Simulation summary

scandium aluminum nitride (Sc3AlN2) (P63/mmc), B incorporated on the N sublattice, site fraction 1/16 | r²SCAN+rVV10 (remark: doubtful: it includes the strain energy of another functional's geometry) | ΔE_sub: 5.02 eV
Ti4Ir2Co (R-3m) | MACE-MPA-0 (machine-learned potential) (remark: without LO-TO splitting) | maximum zone-center phonon frequency (no LO-TO splitting): 253 cm-1
Nb3Mn7FeIn (P3m1), Sc substituting for Nb (next to 3 In, 12 Mn and 1 Nb), 1 in 9 | r²SCAN+SOC | ΔE_sub: 0.00 eV
strontium ruthenium nickel silicide (SrRuNiSi2) (I-4m2), (100) face, 6.0 Å slab | HISS+SOC | vacuum work function: 3.84 eV
barium iron bismuth oxide (Ba3Fe2BiO9) (P-3m1), neutral Bi-on-Fe antisite, 30-atom supercell, elemental reference states | hybrid DFT (HSE06) (remark: doubtful: it includes the strain energy of another functional's geometry) | defect formation enthalpy ΔHf: 1.56 eV
Co-Cu-Al compound Co2CuAl3 (P4/mmm), (110) face, 4.0 Å slab | hybrid DFT (HSE06) (remark: doubtful: it includes the strain energy of another functional's geometry) | surface energy per unit area: 1.37 J m-2
TiCoAl2 (R-3m), (11-20) surface, 8.3 Å film | DFT (r2SCAN) | theoretical E_gap: 0.00 eV
AgIn3As2S2 (P-4m2), neutral In monovacancy (next to 2 As and 2 S), 32-atom supercell, elemental reference states | r²SCAN+D3(BJ) (remark: doubtful: it includes the strain energy of another functional's geometry) | defect formation enthalpy ΔHf: 4.13 eV